DFT results

Calculations on the reaction of gaseous MoI4 with 12 SiH2Cl2(g) to give solid MoSi2, 8 SiHCl3(g), 2 SiI2(g) and 8 H2(g) with rev-vdW-DF2 (remark: this method missed its lab check, putting depositions too far uphill) yield an electronic reaction energy of -1.31 eV, a reaction free energy with each gas at 1 bar (200 °C) of -3.85 eV, a reaction free energy with each gas at 1 bar (300 °C) of -4.30 eV and a reaction free energy with each gas at 1 bar (400 °C) of -4.77 eV.
With r²SCAN, we obtain for an O atom (bonded to 1 In, 2 Ga and 1 Zn; 3.23 Å from the defect) at an O vacancy with one H 2.3 Å away (charge +1; as H on metal; the missing O was bonded to 1 In, 1 Ga and 2 Zn; the metals nearest to the vacant site are Ga at 2.0 Å, Zn at 2.2 Å, Zn at 2.4 Å, In at 3.0 Å and Ga at 3.1 Å) in amorphous InGaZnO4 (remark: such values missed their lab check; a learned potential made the glass) a quadrupole coupling C_Q of ¹⁷O of -2.60 MHz and a field-gradient asymmetry η of 0.33.
Calculations on the surface dissociation step CH3OH* + * → CH2OH* + H* on Hf/N-terminated HfN(100) with optB88-vdW//rev-vdW-DF2 (remark: the same calculation in rev-vdW-DF2 missed its lab check) yield an activation barrier from the adsorbed reactant of 1.49 eV and an energy of the transition state relative to the gas-phase reactant of 0.52 eV.
With r2SCAN+rVV10, we obtain for cubic rocksalt (B1) ZnS with 50% cadmium substitution on the cation sublattice (cell and ions relaxed to zero stress, single Zn24Cd24S48 SQS cell) (remark: this method missed its lab check) an energy relative to the wurtzite phase of 313.4 meV per formula unit.
Calculations on adsorption of Si2H6 on bare hexagonal La2O3(0001) (non-dissociative adsorption, θ = 0.83 nm⁻²) with r2SCAN+rVV10 (remark: at best metastable, as a reacted form is lower in r2SCAN+rVV10) yield a deformation energy of the surface of 0.55 eV, a deformation energy of the adsorbate of 2.01 eV, an interaction energy of the deformed adsorbate and surface of -3.28 eV and a nonlocal dispersion term of the adsorption energy of -0.31 eV.
Calculations on an Ag atom inserted into amorphous Ta2O5 (q = +1, ensemble mean over amorphous models, lowest-energy site in each) with r²SCAN (remark: a learned potential made the glass) yield a Bader charge of Ag of 0.74 e and a net spin moment of 0.0 μB.
Calculations on As on Si's site next to Cl on C's site in 4H-SiC (P63mc) (on the hexagonal site of Si and the quasi-cubic site of C, net spin 0 μB at charge +2 and 1 μB at charge +1, in a metastable form at charge +1) with r²SCAN (remark: such barriers missed their lab check, and real ones can be far lower) yield a classical capture barrier from the configuration-coordinate curves (hole capture at charge +1) of 1.07 eV and a Marcus capture barrier (hole capture at charge +1) of 0.97 eV.
Calculations on an O–Si defect pair (O_N–Si_Al) in w-aluminum nitride (charge -1, spin 1/2, about Cs symmetry, nucleus: Al with 1 O at 1.82 Å and 3 N at 1.90 to 1.98 Å, 2.87 Å from the atom with the most spin, mean of 2 alike) with HSE06 yield a quadrupole coupling eQVzz/h of ²⁷Al of -3.73 MHz, a field-gradient asymmetry η of 0.83, a net spin on the atom (in its Voronoi cell) of 0.122 electrons, a net s spin on the atom (in its PAW sphere) of 0.009 electrons, a net p spin on the atom (in its PAW sphere) of 0.022 electrons and a net d spin on the atom (in its PAW sphere) of 0.010 electrons.
With BEEF-vdW on rev-vdW-DF2 geometries, we obtain for an ordered monolayer of the alcohol C10H5F17O (R-OH → RO* + ½ H2, R = 1H,1H,2H,2H-perfluorodecyl) on clean platinum (111) surface (areal density 2.5 nm⁻², 1-molecule supercell) (remark: this kind of calculation missed its lab check; such changes were mostly too negative) a change in work function on coating of 0.31 eV.
With r²SCAN, we obtain for an In atom (bonded to 5 O at 2.04 to 2.20 Å) in amorphous In-Ga-Zn-O (In:Ga:Zn = 1:2:1) (melt-quench model no. 8, without defects) (remark: such values missed their lab check, which had only other elements; a learned potential made the glass) a quadrupole coupling C_Q of ¹¹⁵In of -291 MHz and a field-gradient asymmetry η of 0.62.
Calculations on the band of the umbrella of CH3 bonded to Si (3 modes per cell) at the reacting site after the step S-H* + SiMe3(NMe2) → S-SiMe3* + HNMe2 on zinc-blende ZnS(110), with one H2S for each top Zn, a third of them split into SH and H (1.2 nm² cell) with rev-vdW-DF2 (remark: not checked against measurements; the product may have lower forms) yield an infrared intensity (per cell, field normal to the surface) of 8.7 km/mol.
With rev-vdW-DF2//r2SCAN+rVV10, we obtain for the reaction Al(CH3)3(g) → Al(CH3)2* + CH3* (dissociative adsorption) at two atoms of one trimer (bare As and bare As) on clean (111)B surface of InAs with 2×2 reconstruction (1.92 nm² supercell) (remark: not checked against measurements; other bonds change too) a reaction energy (from the separated reactants to the product) of 0.57 eV.